Calculated properties

Fr2AgBi [Cmcm]; DFT-r2SCAN; r²SCAN energy gap without spin-orbit interaction 0.83 eV
YUS4 [C2/m]; r²SCAN+rVV10; mean Bader charge on yttrium atoms 2.04 e; mean Bader charge on uranium atoms 2.19 e; mean Bader charge on sulfur atoms -1.06 e
Cs3Bi2 [C2/c]; r²SCAN+rVV10; shear modulus of elasticity 4.9 GPa; Young's modulus E 12.9 GPa; Poisson ratio 0.33; theoretical density 5.36 g cm⁻³; inverse volume compressibility 12.3 GPa; elastic anisotropy (universal index) 1.4
RbLiFeSe2 [I-4m2]; DFT-r2SCAN; electron effective mass in the ab plane 11 m0
C12H8CdN8S2 [P-1]; r²SCAN+rVV10 shifted to the HSE06 gap; RI (long-wavelength limit) 1.87; clamped-ion dielectric permittivity ε(∞) 3.49; refractive index at 589 nm 1.92; long-wavelength birefringence 0.532; double refraction for 589 nm light 0.591; Abbe number 23
C16H12FNO5S [P-1]; r²SCAN+rVV10 shifted to the HSE06 gap; RI (long-wavelength limit) 1.73; clamped-ion dielectric permittivity ε(∞) 2.99; refractive index at 589 nm 1.77; long-wavelength birefringence 0.198; double refraction for 589 nm light 0.221; Abbe number 25
TiZnGaAl [Pmmm]; DFT-r2SCAN; color coordinate L* 77; a* coordinate in CIELAB color space -4; CIELAB b* 2; chroma in the CIE L*a*b* colour space 4
K5Zr2F13 [C2/m]; DFT-r2SCAN; average electron effective mass 11.00 m0
Na2HgOBr2 [Cmcm]; r²SCAN+rVV10; Na-site V_zz -1.34 ×10²¹ V/m²; EFG asymmetry parameter η at the Na site 0.40; Na NQCC (absolute value) 3.37 MHz; highest nuclear quadrupole resonance frequency of sodium 1.73 MHz; O-site V_zz -12.5 ×10²¹ V/m²; EFG asymmetry parameter η at the O site 0.33
Ta3Fe7NiPt [P3m1]; DFT-r2SCAN; mean Bader charge on tantalum atoms 1.03 e; mean Bader charge on iron atoms -0.17 e; mean Bader charge on nickel atoms -0.71 e; mean Bader charge on platinum atoms -1.17 e
C16H12F3NO2 [P-1]; r²SCAN+rVV10; calculated band-gap energy 1.7 eV
YCuP2 [Fmm2]; DFT-r2SCAN; maximum ρλ over the transport axes 192 ×10⁻¹⁶ Ω m²
GaCrAsO6 [P4_2nm]; r²SCAN+U; calculated minimum direct band gap 0.45 eV
marcasite-type RuTe2 [Pnnm]; DFT-r2SCAN; Pugh's ratio B/G 1.52; longitudinal elastic wave velocity (v_l) 5.03 km s⁻¹; shear wave velocity 2.98 km s⁻¹; mean sound velocity v_m 3.30 km s⁻¹; T_D 345 K; minimal lattice thermal conductivity (k_min) 0.75 W/(m K)
ordered Mg0.5Cd0.5Se [I-42d]; r²SCAN with spin–orbit coupling; depth of the split-off band below the valence-band maximum 0.36 eV; valence-band spin-splitting energy 0.00 meV; linear-in-k valence-band spin-splitting parameter 0.05 eV Å; spin-splitting energy ΔE (CB) 0.00 meV
Ba3YbRu2O9 [P63/mmc]; DFT-r2SCAN; imaginary dielectric function ε_2 (interband only) at 0.5 eV 2.3; imaginary dielectric function ε_2 (interband only) at 0.75 eV 1.1; imaginary dielectric function ε_2 (interband only) at 1 eV 3.4; imaginary dielectric function ε_2 (interband only) at 1.25 eV 2.1; imaginary dielectric function ε_2 (interband only) at 1.5 eV 5.9; imaginary dielectric function ε_2 (interband only) at 2 eV 1.8
CuAu3ZnGa [P21/m]; DFT-r2SCAN; Cu-site V_zz -1.10 ×10²¹ V/m²; EFG asymmetry parameter η at the Cu site 0.59; Cu NQCC (absolute value) 5.86 MHz; highest nuclear quadrupole resonance frequency of copper 3.10 MHz; Zn-site V_zz 2.39 ×10²¹ V/m²; EFG asymmetry parameter η at the Zn site 0.19
Ca2Ni5Si4 [Fmmm]; DFT-r2SCAN; C11 189 GPa; C12 67.4 GPa; C13 129 GPa; C22 135 GPa; C23 84.8 GPa; C33 183 GPa
LaAgZn2 [Cmcm]; DFT-r2SCAN; imaginary dielectric function ε_2 (interband only) at 0.5 eV 89; imaginary dielectric function ε_2 (interband only) at 0.75 eV 56; imaginary dielectric function ε_2 (interband only) at 1 eV 42; imaginary dielectric function ε_2 (interband only) at 1.25 eV 27; imaginary dielectric function ε_2 (interband only) at 1.5 eV 22; imaginary dielectric function ε_2 (interband only) at 2 eV 21
La4Co3MnO12 [P-1]; r²SCAN+U; bandgap pressure coefficient α_P -2.2 meV/GPa; calculated band-gap deformation potential dE_g/d ln V 0.36 eV; d ln μ/d ln V of the magnetic moment μ 0.40; inverse volume compressibility 161 GPa
Li3FeAl2O6 [C2/m]; r²SCAN+U; magnetic moment 0.0 μB per atom
Y8P3OS4 [R-3m]; DFT-r2SCAN; E_f -2.2 eV/atom
Ag2AuGa8 [C2/m]; DFT-r2SCAN; imaginary dielectric function ε_2 (interband only) at 0.5 eV 149; imaginary dielectric function ε_2 (interband only) at 0.75 eV 92; imaginary dielectric function ε_2 (interband only) at 1 eV 76; imaginary dielectric function ε_2 (interband only) at 1.25 eV 55; imaginary dielectric function ε_2 (interband only) at 1.5 eV 40; imaginary dielectric function ε_2 (interband only) at 2 eV 28
Mn8O13F3 [P1]; DFT-HSE06; calculated band-gap energy 1.0 eV